1. InGaZnO4 (space group P2/m), Mg on Zn's site next to Sn on Ga's site, Ga and Zn ordered in rows, charge +1, atom: Mg with 5 O at 1.94 to 2.22 Å, part of the defect: HSE06 ΔSCF on r2SCAN geometries (remark: such values missed their lab check, which had only other elements; the frozen core may make Mg's shifts 10 to 20% too large) Mg 2p core-level binding energy shift relative to substitutional Mg on the Zn site in charge state 0 0.33 eV